DFT results

r2SCAN+rVV10 run on bare a-Al2O3, surface Al atom (bonded to 4 O; 2.4 Å below the adsorbate-free surface's top heavy atom) beside reacted ZrCl4 (split into Cl3Zr (on Al and O) and Cl (on Al)), at a coverage of 0.90/nm² (remark: one small patch, and a learned potential made the glass; other products may be lower) finished: shortest Al–O bond length = 1.73 Å, distance from Al to its farthest bonded O neighbor = 1.80 Å